Compound, Symmetry, Theory, avg. imaginary dielectric constant from band-to-band transitions (800–2500 nm), Average C_abs/V of a small sphere in water (λ = 700–1350 nm) [μm² per μm³], Average C_abs/V of a small sphere in water (λ = 400–700 nm) [μm² per μm³]
monoclinic Mg₄Au₂In₅, P2/m, r²SCAN, 75.4, 1.48, 8.2